compound, space group, system, method, result, expt.
CrTiTe4, C2/m, -, r2SCAN+rVV10, formation energy from the elements -0.59 eV/atom, -
Cu10Hg3Zn2Sn5S20, C2, substitutional Ag impurity at the Cu site (AgCu), "the study of a defect (r2SCAN, against HSE06's band edges)", "defect formation energy for a midgap Fermi level, minimized over the allowed atomic chemical potentials 0.09 eV", -
CaFe2O4-type SrIn2O4, -, -, HSE06, calculated band gap 3.53 eV, band gap = 3.6 eV (tunnel structure)
BaAg2Hg2O4, P4/nbm, (211) surface, r²SCAN, surface energy 0.64 J/m², -
ZnAl2S4, I-4, -, r²SCAN, magnetization M 0.00 μB per atom, -
Nb12Al3C8, P6_3/mcm, no spin, r²SCAN, formation energy from the elements -0.66 eV/atom, -
Ca7Pb3O2, Cmmm, (010) surface, r²SCAN, work function φ 3.48 eV, -
ZrNi4Au, F-43m, -, r²SCAN, bulk modulus B 202 GPa, -